MgO (#225), scandium–hydrogen complex (Sc_Mg–H_i), charge 0, C3v symmetry, local vibrational mode: the highest of 2 | PBEsol at r²SCAN's lattice | harmonic wavenumber 1902 cm-1
amorphous In-Ga-Zn oxide (In:Ga:Zn = 1:3:6), O atom (bonded to 1 In, 1 Ga and 2 Zn; 2.94 Å from the defect) at interstitial H (charge +1; as a hydroxyl; nearest metals Zn at 2.3 Å, Zn at 2.4 Å, Ga at 2.5 Å, Zn at 2.6 Å and Ga at 2.7 Å) | r2SCAN (remark: not checked against measurements; a learned potential made the glass; without the cell's charged background, about 0.2 eV higher per unit of positive charge; with the core hole its sign may differ) | initial-state O 1s binding-energy shift (relative to its element's mean in the defect-free film) 0.37 eV | initial-state O 1s binding-energy shift (relative to the same atom without the defect) -0.03 eV
amorphous Ta2O5 with 4.7 OH per nm², reaction O-H* + O-Ta(NMe2)4* → (O)2Ta(NMe2)3* + HNMe2 (later ligand exchange; following O-H* + Ta(NMe2)5 → O-Ta(NMe2)4* + HNMe2; the grafted Ta is bonded to one O and one OH of the surface), 1.27 nm² cell | RPBE//r²SCAN+rVV10 (remark: r2SCAN+rVV10 missed its lab check on barriers; one patch of a glass that a learned potential made) | activation barrier (from the start of the path) 0.01 eV | reverse barrier (from the adsorbed products) 0.92 eV | overall barrier (largest rise from any state to a later one, desorption included) 0.01 eV
wet-etch step in which aqueous HF2⁻ breaks the In-O bond of the In2O3 cluster model InF2(H2O)-OIn(OH)2(H2O), 3 further explicit waters, etchant at 1 mol/L, a path on which the metal first binds the new group | ωB97M-V/C-PCM//B3LYP-D4 (remark: this method missed its lab check; includes the metal's uptake of water; the metal may hold too few waters; forms with a further bridge, which can be much lower, were left out) | Gibbs energy of the reactant complex relative to the separated reactants (25 °C) -112.5 kJ/mol | Gibbs energy of the first transition state relative to the separated reactants (In-F forms, 25 °C) -82.7 kJ/mol | Gibbs energy of the second transition state relative to the separated reactants (In-F forms, 25 °C) -101.8 kJ/mol | Gibbs energy of the third intermediate relative to the separated reactants (with the bond whole and a new group other than water on the metal, 25 °C) -85.4 kJ/mol
monoclinic HfO2 (P21/c), Sn on Hf's site next to Zr on Hf's site, charge 0, atom: Sn with 7 O at 2.04 to 2.39 Å, part of the defect | r2SCAN | Bader charge of Sn (ground state) 2.56 e
bare wurtzite ZnO(10-10), W atom (in F4W; bonded to 4 F, and to 2 O of the surface) of the adsorbed product of the step WF5* → WF4* + F* (earlier: WF6 dissociates at its bond to F), coverage 0.75 per nm² | r²SCAN+rVV10 (remark: the product may have lower forms) | shortest bond length W-F 1.85 Å | longest bond length W-F 2.07 Å | shortest bond length W-O (to the surface) 1.76 Å | longest bond length W-O (to the surface) 1.91 Å | height above the adsorbate-free surface's top heavy atom 1.9 Å
SiH3N(CH3)2(ads) on TiSi2(111) (C54 phase, Si-terminated, precovered with C6H6 at 1.7 × 10¹⁴ cm⁻²), 1.82 nm² cell | r²SCAN+rVV10//rev-vdW-DF2 (remark: the same calculation in rev-vdW-DF2 missed its lab check on clean surfaces; an adsorbed state may be short-lived; the clean surface's cell may differ in width) | change in adsorption energy from the clean surface (positive if weaker) 0.04 eV
reaction SiH3N(CH3)2* → SiH2N(CH3)2* + H* on Si-terminated PtSi(011) (axes b < a < c) precovered with 3.8 CH2CHCH2 per nm², 1.58 nm² cell | optB88-vdW//rev-vdW-DF2 (remark: the same calculation in rev-vdW-DF2 missed its lab check on clean surfaces' barriers; any barrier to entering the layer is left out) | energy of the transition state relative to the gas-phase reactant -0.18 eV
Al (#225), Ru_Al–Ru_Al defect pair, 108-site supercell, 4.83 Å apart, on lattice sites 4.88 Å apart, sharing 2 host neighbours | PBEsol on rescaled r²SCAN geometries (remark: the same calculation in r2SCAN missed its lab check on indium's pairs in Cu and Ag; the interaction reaches far, so further shells and periodic images may matter; may not be converged with the k-mesh) | binding energy (positive if they attract) 0.082 eV
Rh(hfac)(ads) + H(ads) → Rh(ads) + Hhfac(ads) on Rh(100), Hhfac: hexafluoroacetylacetone (enol), hfac: hexafluoroacetylacetonate | r²SCAN+rVV10//rev-vdW-DF2 (remark: this method puts whole depositions too far uphill; a bond is so stretched that an adsorbate may be little more than its pieces) | reaction energy (each species adsorbed separately) 0.04 eV
interstitial H in amorphous In-Ga oxide (In:Ga = 1:5), mean over sites | HSE06 (relaxed in HSE06) + transition-state theory with r²SCAN prefactors (remark: a learned potential made the glass; not checked against measurements; a larger cell would probably lower r2SCAN's barrier at some sites) | log10 of the lowest-barrier hop's rate per second (charge -1, from H on metal to a hydroxyl, at 100 °C) -1.9
EtOH adsorbed on bare 4H-SiC(11-20), coverage 0.93 per nm², intact | rev-vdW-DF2//r²SCAN+rVV10 (remark: the same calculation in r2SCAN+rVV10 missed its lab check; at best metastable, as a reacted form is lower in r2SCAN+rVV10) | adsorption energy (negative if bound) -1.69 eV
a-In–Ga–Zn–O with cation ratio In:Ga:Zn = 2:1:3, Zn atom (bonded to 4 O; 3.62 Å from the defect) at an O vacancy holding one H (charge -1; as H on metal; the missing O was bonded to 2 In and 1 Ga; nearest metals In at 1.9 Å, Ga at 1.9 Å, In at 2.4 Å, Zn at 2.6 Å and Zn at 3.3 Å) | r2SCAN (remark: such values missed their lab check; a learned potential made the glass; it may ionize in a larger cell; metals trap two of the electrons, and in HSE06 such forms are almost never as stable as charge +1) | quadrupole coupling C_Q of ⁶⁷Zn 26.2 MHz | field-gradient asymmetry η 0.31
gaseous LaCl2(NEt2)⁺, doublet, cation of: dichloro(diethylamido)lanthanum | ωB97X-D3(BJ) | La-Cl distance (center to ligand) 2.544 Å | La-N distance 2.524 Å | Cl-La-Cl angle 119 degrees | Cl-La-N angle 106 degrees
VN (Fm-3m), in tension along [111], other stresses relaxed | r2SCAN (remark: not checked against measurements; in r2SCAN the structure is unstable, or nearly so, even before it's strained; another distortion may set in much earlier; earlier instabilities weren't tested) | engineering tensile strain at the peak stress 50 %
a 5-atom Cu cluster on Si(110), with one H on each top Si atom, lowest form found, unreacted with the surface | rev-vdW-DF2 (remark: the same calculation in r2SCAN+rVV10 missed its lab check; includes a change of depth between the clusters; a larger cell may hold a lower, longer shape; rests on an intact structure that is metastable against reacting with the surface) | energy to detach one atom as an isolated adatom 0.67 eV